Computed values

Task: estimate the r2SCAN with HSE06 band edges result for Ir on Mg's site in MgZnO2 (Pmc21) (an ordered alloy, in the growth that favours it most, with chemical potentials relative to the elements of 0 eV for Ir and -4.52 eV for Mg) (remark: the host itself is unstable; the chemical potentials are unsure; an unsure finite-size correction; not checked against measurements).
Answer: ΔE$_{f}$(q = +3) with the Fermi energy at the VBM -1.78 eV

Q: What does r2SCAN+rVV10 with HSE06 band edges give for the tungsten interstitial in ordered GeSe$_{0.75}$S$_{0.25}$ (P$\bar{1}$, #2) (ordered alloy, at the chemical-potential limit that minimizes the defect formation energy, μ_W = -1.54 eV referenced to the element) (remark: a lower state may be missing; an unsure finite-size correction; not checked against measurements)?
A: The ΔE$_{f}$(q = +6) with the Fermi energy at the VBM is 4.02 eV and the ΔE$_{f}$(q = +5) with the Fermi energy at the VBM is 3.54 eV.

Task: estimate the r2SCAN with HSE06 band edges result for a copper-on-aluminum substitution in luzonite Ga$_{0.75}$Al$_{0.25}$As (P$\bar{4}$3m, #215) (ordered alloy, under the most favorable growth conditions for the defect, Δμ_Cu = 0 eV and Δμ_Al = -1.24 eV relative to the elemental phases) (remark: the defect may not keep this charge in a larger cell; not checked against measurements).
Answer: ΔE$_{f}$(q = +2) with the Fermi energy at the VBM 2.26 eV and ΔE$_{f}$(q = +1) with the Fermi energy at the VBM 1.67 eV

Task: estimate the r2SCAN+rVV10 with HSE06 band edges result for a gadolinium-on-aluminum substitution in ordered AlSb$_{0.5}$As$_{0.5}$ (P$\bar{4}$m2, #115) (ordered alloy, under the most favorable growth conditions for the defect, Δμ_Gd = -2.43 eV and Δμ_Al = 0 eV relative to the elemental phases) (remark: the defect may not keep this charge in a larger cell; the guest's 4f shell is frozen; not checked against measurements).
Answer: ΔE$_{f}$(q = +1) with the Fermi energy at the VBM 2.44 eV and ΔE$_{f}$(q = -1) with the Fermi energy at the VBM 3.90 eV

Q: What does r2SCAN with HSE06 band edges give for an iron-on-aluminum substitution in ordered Ga$_{0.75}$Al$_{0.25}$P (P$\bar{4}$3m, #215) (ordered alloy, under the most favorable growth conditions for the defect, Δμ_Fe = -0.09 eV and Δμ_Al = -0.69 eV relative to the elemental phases) (remark: the defect may not keep this charge in a larger cell; not checked against measurements)?
A: The ΔE$_{f}$(q = +2) with the Fermi energy at the VBM is 2.29 eV.

Task: estimate the r2SCAN+rVV10 with HSE06 band edges result for a germanium-on-zinc substitution in ordered Mg$_{0.5}$Zn$_{0.5}$Se (P$\bar{4}$m2, #115) (ordered alloy, under the most favorable growth conditions for the defect, Δμ_Ge = 0 eV and Δμ_Zn = -1.13 eV relative to the elemental phases) (remark: not checked against measurements).
Answer: ΔE$_{f}$(q = +2) with the Fermi energy at the VBM -1.44 eV, ΔE$_{f}$(q = +1) with the Fermi energy at the VBM -0.34 eV, ΔE$_{f}$(q = 0) with the Fermi energy at the VBM 1.09 eV, ΔE$_{f}$(q = -1) with the Fermi energy at the VBM 4.33 eV and formation energy (E$_{F}$ = E$_{g}$/2) 1.09 eV

Q: What does DFT-HSE06 give for an iridium-on-indium substitution in IGZO (ZnInGaO$_{4}$) (R3m, #160) (using elemental reference phases for the atomic chemical potentials) (remark: a hybrid suits this metal reservoir poorly; not checked against measurements)?
A: The ΔE$_{f}$(q = +3) with the Fermi energy at the VBM is -0.15 eV and the ΔE$_{f}$(q = +2) with the Fermi energy at the VBM is -0.14 eV.

Q: What does r2SCAN+rVV10 with HSE06 band edges give for Bi on Se's site in monoclinic As2Se3 (P21/c) (on the 4e site with 2 As neighbours at a mean 2.45 Å, in the growth that favours it most, with chemical potentials relative to the elements of -0.75 eV for Bi and -0.23 eV for Se) (remark: not converged with the cell's size; not checked against measurements)?
A: The ΔE$_{f}$(q = +3) with the Fermi energy at the VBM is 0.83 eV, the ΔE$_{f}$(q = +2) with the Fermi energy at the VBM is 0.88 eV, the ΔE$_{f}$(q = +1) with the Fermi energy at the VBM is 0.94 eV, the ΔE$_{f}$(q = 0) with the Fermi energy at the VBM is 1.54 eV, the ΔE$_{f}$(q = -1) with the Fermi energy at the VBM is 2.63 eV and the formation energy (E$_{F}$ = E$_{g}$/2) is 1.54 eV.

Q: What does r2SCAN with HSE06 band edges give for a fluorine-on-phosphorus substitution in ordered In$_{0.5}$Al$_{0.5}$P (P$\bar{4}$m2, #115) (dopant-favourable growth limit, (Δμ_F, Δμ_P) = (-4.92, -0.76) eV with respect to the elements) (remark: not checked against measurements)?
A: The ΔE$_{f}$(q = +2) with the Fermi energy at the VBM is 0.89 eV, the ΔE$_{f}$(q = +1) with the Fermi energy at the VBM is 1.80 eV, the ΔE$_{f}$(q = 0) with the Fermi energy at the VBM is 2.18 eV, the ΔE$_{f}$(q = -1) with the Fermi energy at the VBM is 4.35 eV, the ΔE$_{f}$(q = -2) with the Fermi energy at the VBM is 6.54 eV and the formation energy (E$_{F}$ = E$_{g}$/2) is 2.18 eV.

Q: What does DFT-HSE06 give for the tantalum interstitial in ordered Sc$_{0.125}$Al$_{0.875}$N (Cm, #8) (ordered structure, atoms exchanged with the bulk elements) (remark: a lower state may be missing; a hybrid suits this metal reservoir poorly; not checked against measurements)?
A: The ΔE$_{f}$(q = -1) with the Fermi energy at the VBM is 13.42 eV and the ΔE$_{f}$(q = -3) with the Fermi energy at the VBM is 23.88 eV.

Task: estimate the r2SCAN with HSE06 band edges result for the hydrogen interstitial in ordered Ga$_{0.25}$Al$_{0.75}$P (P$\bar{4}$3m, #215) (ordered alloy, at the chemical-potential limit that minimizes the defect formation energy, μ_H = -0.71 eV referenced to the element) (remark: a lower state may be missing; not checked against measurements).
Answer: ΔE$_{f}$(q = +1) with the Fermi energy at the VBM 0.81 eV, ΔE$_{f}$(q = -1) with the Fermi energy at the VBM 3.58 eV and formation energy (E$_{F}$ = E$_{g}$/2) 1.96 eV

Task: estimate the r2SCAN+rVV10 with HSE06 band edges result for a ruthenium-on-germanium substitution in cristobalite-like germanium(IV) selenide (I$\bar{4}$2d, #122) (dopant-favourable growth limit, (Δμ_Ru, Δμ_Ge) = (-0.8, -0.06) eV with respect to the elements) (remark: a lower state may be missing; not checked against measurements).
Answer: ΔE$_{f}$(q = -1) with the Fermi energy at the VBM 3.70 eV and ΔE$_{f}$(q = -2) with the Fermi energy at the VBM 5.62 eV

Q: What does r2SCAN with HSE06 band edges give for a platinum-on-lanthanum substitution in cubic lanthanum(III) oxide (Ia$\bar{3}$, #206) (24d Wyckoff site, 6 O neighbors at an average of 2.45 Å, most favourable growth conditions, Δμ_Pt = -0.49 eV and Δμ_La = -7.53 eV relative to the elemental phases) (remark: not checked against measurements)?
A: The ΔE$_{f}$(q = +4) with the Fermi energy at the VBM is -1.89 eV, the ΔE$_{f}$(q = +3) with the Fermi energy at the VBM is -1.64 eV, the ΔE$_{f}$(q = +2) with the Fermi energy at the VBM is -0.82 eV, the ΔE$_{f}$(q = +1) with the Fermi energy at the VBM is 0.62 eV, the ΔE$_{f}$(q = 0) with the Fermi energy at the VBM is 2.47 eV and the ΔE$_{f}$(q = -1) with the Fermi energy at the VBM is 4.55 eV.

Task: estimate the r2SCAN with HSE06 band edges result for a copper-on-hafnium substitution in ordered Hf$_{0.5}$Zr$_{0.5}$O$_{2}$ (Cmmm, #65) (dopant-favourable growth limit, (Δμ_Cu, Δμ_Hf) = (-0.47, -9.21) eV with respect to the elements) (remark: not converged with the cell's size; the host itself is unstable; the chemical potentials are unsure; not checked against measurements).
Answer: ΔE$_{f}$(q = 0) with the Fermi energy at the VBM 3.57 eV

Q: What does r2SCAN with HSE06 band edges give for a barium-on-magnesium substitution in ordered Mg$_{0.125}$Zn$_{0.875}$Se (F$\bar{4}$3m, #216) (ordered alloy, under the most favorable growth conditions for the defect, Δμ_Ba = -4.69 eV and Δμ_Mg = -2.86 eV relative to the elemental phases) (remark: not converged with the cell's size; not checked against measurements)?
A: The ΔE$_{f}$(q = +2) with the Fermi energy at the VBM is 2.50 eV, the ΔE$_{f}$(q = 0) with the Fermi energy at the VBM is 2.51 eV and the formation energy (E$_{F}$ = E$_{g}$/2) is 2.51 eV.

Q: What does r2SCAN with HSE06 band edges give for a gold-on-aluminum substitution in ordered AlSb$_{0.125}$As$_{0.875}$ (F$\bar{4}$3m, #216) (site 16e of an ordered alloy, neighbours 3×As and 1×Sb, ⟨d⟩ = 2.49 Å, most favourable growth regime, elemental-referenced chemical potentials of -0.37 eV (Au) and -0.54 eV (Al)) (remark: not checked against measurements)?
A: The ΔE$_{f}$(q = 0) with the Fermi energy at the VBM is 2.38 eV, the ΔE$_{f}$(q = -1) with the Fermi energy at the VBM is 3.07 eV, the ΔE$_{f}$(q = -2) with the Fermi energy at the VBM is 4.62 eV and the formation energy (E$_{F}$ = E$_{g}$/2) is 2.24 eV.

Task: estimate the r2SCAN+rVV10 with HSE06 band edges result for a manganese-on-aluminum substitution in ordered In$_{0.75}$Al$_{0.25}$As (P$\bar{4}$3m, #215) (ordered alloy, under the most favorable growth conditions for the defect, Δμ_Mn = -1.04 eV and Δμ_Al = -1.22 eV relative to the elemental phases) (remark: not converged with the cell's size; not checked against measurements).
Answer: ΔE$_{f}$(q = 0) with the Fermi energy at the VBM 1.14 eV

Q: What does r2SCAN with HSE06 band edges + a hydrogenic model with r2SCAN's band mass give for the lithium interstitial in Aurivillius-phase SBT (Cmc2$_{1}$, #36) (at the chemical-potential limit giving the lowest formation energy, Δμ(Li) = -2.27 eV (elemental reference)) (remark: a lower state may be missing; not checked against measurements)?
A: The ΔE$_{f}$(q = 0) with the Fermi energy at the VBM is 2.11 eV.

Q: What does r2SCAN+rVV10 with HSE06 band edges + a hydrogenic model with r2SCAN's band mass give for an erbium-on-germanium substitution in ordered GeSe$_{0.25}$S$_{0.75}$ (P$\bar{1}$, #2) (ordered alloy, site 2i (3 × S, avg. 2.44 Å), optimal growth for this defect, Δμ(Er) = -5.03 eV, Δμ(Ge) = 0 eV vs. pure elements) (remark: the guest's 4f shell is frozen; not checked against measurements)?
A: The ΔE$_{f}$(q = 0) with the Fermi energy at the VBM is 2.04 eV.

Q: What does r2SCAN+rVV10 with HSE06 band edges give for interstitial Fe in GaAlSb2 (P-4m2) (an ordered alloy, in the growth that favours it most, with chemical potentials relative to the elements of -0.1 eV for Fe) (remark: a lower state may be missing; not checked against measurements)?
A: The ΔE$_{f}$(q = +2) with the Fermi energy at the VBM is 1.81 eV, the ΔE$_{f}$(q = +1) with the Fermi energy at the VBM is 1.57 eV, the ΔE$_{f}$(q = 0) with the Fermi energy at the VBM is 2.38 eV, the ΔE$_{f}$(q = -2) with the Fermi energy at the VBM is 5.52 eV and the formation energy (E$_{F}$ = E$_{g}$/2) is 2.11 eV.

Task: estimate the r2SCAN with HSE06 band edges result for Bi on As's site in Ga7AlAs8 (F-43m) (an ordered alloy, on the 16e site with 4 Ga neighbours at a mean 2.46 Å, in the growth that favours it most, with chemical potentials relative to the elements of 0 eV for Bi and -0.85 eV for As) (remark: not checked against measurements).
Answer: ΔE$_{f}$(q = 0) with the Fermi energy at the VBM 0.48 eV and formation energy (E$_{F}$ = E$_{g}$/2) 0.48 eV

Q: What does r2SCAN with HSE06 band edges give for a lanthanum-on-aluminum substitution in ordered In$_{0.25}$Al$_{0.75}$As (P$\bar{4}$3m, #215) (ordered alloy, under the most favorable growth conditions for the defect, Δμ_La = -3.61 eV and Δμ_Al = -1.22 eV relative to the elemental phases) (remark: not converged with the cell's size; the defect may not keep this charge in a larger cell; not checked against measurements)?
A: The ΔE$_{f}$(q = -1) with the Fermi energy at the VBM is 4.83 eV and the ΔE$_{f}$(q = -2) with the Fermi energy at the VBM is 7.49 eV.

Q: What does r2SCAN with HSE06 band edges give for Bi on P's site in InAl3P4 (P-43m) (an ordered alloy, in the growth that favours it most, with chemical potentials relative to the elements of -0.17 eV for Bi and -0.76 eV for P) (remark: not checked against measurements)?
A: The ΔE$_{f}$(q = +2) with the Fermi energy at the VBM is 1.24 eV, the ΔE$_{f}$(q = +1) with the Fermi energy at the VBM is 1.07 eV, the ΔE$_{f}$(q = 0) with the Fermi energy at the VBM is 1.43 eV and the formation energy (E$_{F}$ = E$_{g}$/2) is 1.43 eV.

Task: estimate the r2SCAN with HSE06 band edges result for an iodine-on-arsenic substitution in cubic boron monoarsenide (F$\bar{4}$3m, #216) (dopant-favourable growth limit, (Δμ_I, Δμ_As) = (-1.06, 0) eV with respect to the elements) (remark: not converged with the cell's size; not checked against measurements).
Answer: ΔE$_{f}$(q = -1) with the Fermi energy at the VBM 9.55 eV

Q: What does r2SCAN with HSE06 band edges give for a carbon-on-boron substitution in Al$_{7}$BN$_{8}$ (Cm, #8) (ordered alloy, under the most favorable growth conditions for the defect, Δμ_C = 0 eV and Δμ_B = -1.72 eV relative to the elemental phases) (remark: the host itself is unstable; the chemical potentials are unsure; an unsure finite-size correction; not checked against measurements)?
A: The ΔE$_{f}$(q = -3) with the Fermi energy at the VBM is 16.50 eV.

Q: What does r2SCAN with HSE06 band edges give for interstitial Pd in rutile GeO2 (P42/mnm) (in the growth that favours it most, with chemical potentials relative to the elements of 0 eV for Pd) (remark: a lower state may be missing; an unsure finite-size correction; not checked against measurements)?
A: The ΔE$_{f}$(q = +4) with the Fermi energy at the VBM is -0.33 eV and the ΔE$_{f}$(q = +3) with the Fermi energy at the VBM is 0.32 eV.

Q: What does DFT-HSE06 give for Ca on Ti's site in rutile TiO2 (P42/mnm) (with the pure elements as reservoirs) (remark: a hybrid suits this metal reservoir poorly; not checked against measurements)?
A: The ΔE$_{f}$(q = 0) with the Fermi energy at the VBM is 5.51 eV.

Q: What does r2SCAN+rVV10 with HSE06 band edges give for the tungsten interstitial in BiSbTe$_{3}$ (P2/m, #10) (ordered alloy, at the chemical-potential limit that minimizes the defect formation energy, μ_W = 0 eV referenced to the element) (remark: an unsure finite-size correction; a lower state may be missing; the defect may not keep this charge in a larger cell; not checked against measurements)?
A: The ΔE$_{f}$(q = +5) with the Fermi energy at the VBM is 2.48 eV.

Task: estimate the r2SCAN with HSE06 band edges result for a selenium-on-oxygen substitution in alpha-gallia (R$\bar{3}$c, #167) (dopant-favourable growth limit, (Δμ_Se, Δμ_O) = (0, -2.28) eV with respect to the elements) (remark: an unsure finite-size correction; not checked against measurements).
Answer: ΔE$_{f}$(q = +6) with the Fermi energy at the VBM -6.36 eV, ΔE$_{f}$(q = +5) with the Fermi energy at the VBM -5.62 eV and ΔE$_{f}$(q = +4) with the Fermi energy at the VBM -4.23 eV

Task: estimate the r2SCAN with HSE06 band edges result for a rhodium-on-zinc substitution in zinc(II) selenide (ZnSe) (dopant-favourable growth limit, (Δμ_Rh, Δμ_Zn) = (-0.02, -0.85) eV with respect to the elements) (remark: the defect may not keep this charge in a larger cell; an unsure finite-size correction; not checked against measurements).
Answer: ΔE$_{f}$(q = +3) with the Fermi energy at the VBM 1.39 eV

Q: What does r2SCAN+rVV10 with HSE06 band edges give for an yttrium-on-bismuth substitution in alpha-bismuth(III) telluride (dopant-favourable growth limit, (Δμ_Y, Δμ_Bi) = (-3.55, 0) eV with respect to the elements) (remark: not checked against measurements)?
A: The ΔE$_{f}$(q = +2) with the Fermi energy at the VBM is 1.10 eV, the ΔE$_{f}$(q = 0) with the Fermi energy at the VBM is 0.20 eV and the formation energy (E$_{F}$ = E$_{g}$/2) is 0.20 eV.

Task: estimate the r2SCAN with HSE06 band edges result for the gold interstitial in tetraboron carbide (B$_{4}$C) (Cm, #8) (at the chemical-potential limit giving the lowest formation energy, Δμ(Au) = 0 eV (elemental reference)) (remark: a lower state may be missing; an unsure finite-size correction; not checked against measurements).
Answer: ΔE$_{f}$(q = +3) with the Fermi energy at the VBM 7.02 eV, ΔE$_{f}$(q = +2) with the Fermi energy at the VBM 6.76 eV and ΔE$_{f}$(q = -4) with the Fermi energy at the VBM 21.50 eV